DFT results

Formula	Space group	System	Functional	Remark	Result
monoclinic ZrO2	-	native oxygen interstitial, charge -1, spin 1/2, about C1 symmetry, nucleus: Zr with 8 O at 2.06 to 2.37 Å, 2.36 Å from the atom with the most spin	PBEsol on HSE06 geometries	this charge is never the stable one; the isotropic part lacks core polarization	⁹¹Zr dipolar hyperfine term T (A∥ = a_iso + 2T) -0.39 MHz
cubic CoSi	P213, No. 198	-	PBEsol on rescaled r2SCAN geometries	not checked against measurements	bulk ballistic G/A along [1-21] (T = 300 K) 0.0768 ×10¹⁵ S/m²
β-Si3N4	-	carbon interstitial, M_tot = 1 μ_B at q = -1, M_tot = 0 μ_B at q = -2, metastable state at q = -2	r2SCAN	one vibration describes it poorly; from an extrapolated curve; such barriers missed their lab check, and real ones can be far lower	Eb,p (classical, CC diagram, q = -2 before capture) 0.78 eV
a-HfO2 with an OH site density of 6.7 sites/nm²	-	reaction [C4H10O3P]H* + Hf(NMe2)4 → [C4H10O3P]Hf(NMe2)3* + HNMe2 (Hf(NMe2)4 = tetrakis(dimethylamido)hafnium) at a full inhibitor layer of butylphosphonic acid (bound by BuPO3H2 + OH* → PC4H10O3* + H2O; 3.3 per nm²), 1.19 nm² supercell, gas pressure 10 Pa	transition-state theory on ωB97M-V//r2SCAN+rVV10	not checked against measurements; from a constrained structure, not a true saddle; one patch of a glass that a learned potential made; the separated products may be too high; the top may be a constrained point on the way into the layer; with estimated vibrations	log10 of the net rate per site in s⁻¹ at 150 °C, ignoring competing reactions -2.9; log10 of the net rate per site in s⁻¹ at 250 °C, ignoring competing reactions -3.9; log10 of the net rate per site in s⁻¹ at 350 °C, ignoring competing reactions -4.5